Simulation summary

Crystal; Symmetry; Case; Functional; Remark; Result; experiment
Zn2PI; P-6m2; -; revPBE; -; "DOS at the Fermi level 0.178 states/eV per atom; Fermi velocity averaged over the Fermi surface 4.274 10⁵ m/s"; -
ordered Ge0.75Si0.25O2; P2/m; -; HSE06@PBE; -; calculated smallest valence-to-conduction band gap at the same k-point 3.993 eV; -
Mg2HfSiO6; Cc; -; DFT (PBEsol); -; electron effective mass 0.44 mₑ; -
TaCoMo; P3m1; -; RPBE; -; net magnetic moment μ 0.70 μB per atom; -
vacancy-ordered double perovskite Rb2SnBr6; -; (110) biaxial strain, ε = +1.5%; PET-OMat-S+D3(BJ) (machine-learned potential); -; volume per atom 34.8 Å³ per atom; -
HfGe4SiN8; C2/m; uniaxial [001] strain of -2.25%, laterally clamped; HSE06@PBE; -; calculated energy band gap 2.30 eV; -
SrZn2Ge2; I4/mmm; -; r2SCAN+rVV10; -; electronic DOS in a window of about ±0.2 eV centered on the Fermi energy 0.181 states/eV per atom; -
ordered Mg0.5Zn0.5O; P3m1; pressurized to 10 GPa; DFT (PBEsol); -; "length of lattice vector a 3.217 Å; c 4.948 Å; ρ 4.556 g/cc; average nearest-neighbor distance 1.930 Å; d_min(Zn–first shell) 1.939 Å; largest Zn–ligand distance in the first coordination shell 1.950 Å"; -
PbCaSb4O12; P-31m; -; DFT (LDA); -; calculated smallest valence-to-conduction band gap at the same k-point 2.657 eV; -
BiGaO2Te; I4mm; -; DFT (LDA); -; formation enthalpy -1.04 eV per atom; -
PbCaHfSnO6; F-43m; -; DFT (PBE); doubtful; directionally averaged hole effective mass (harmonic mean) 1.451 mₑ; -
SnSi2O6; C2/c; (100) biaxial strain, ε = +0.5%; SevenNet-0 (machine-learned potential); -; volume per atom 12.7 Å³ per atom; -
YHg; Pm-3m; -; LAK; -; calculated energy band gap 0.00 eV; -
Zn4Sn2SiGeO12; R3; pressurized to 2.5 GPa; DFT (PBE); -; (V − V_0)/V_0 -1.298 %; -
alpha′-Ag3In; -; (110) biaxial strain, ε = +1.5%; revPBE+D3(BJ); -; lowest zone-center optical phonon frequency (negative if imaginary) 102.2 cm⁻¹; -
NaCl-type CsCl; -; -; HSEsol; -; calculated smallest valence-to-conduction band gap at the same k-point 6.003 eV; CsCl (Pm-3m): band gap = 8.3 eV